Simulation summary

We ran r²SCAN on Mg on Ga's site near the interface of amorphous SiO2 on amorphous InGaZnO4 (2.7 Å into the amorphous InGaZnO4 from interface 1) (remark: one site in one model; a metastable level in HSE06; the glass itself may hold the carrier; the same calculation in HSE06 missed its lab check) and found that its (0/-1) charge transition level above the a-InGaZnO4 VBM is 0.26 eV.